La6Ir3Au (P21/m); r²SCAN; ⟨V_Bader⟩(La): 26.0 Å^3; ⟨V_Bader⟩(Ir): 35.3 Å^3; ⟨V_Bader⟩(Au): 37.8 Å^3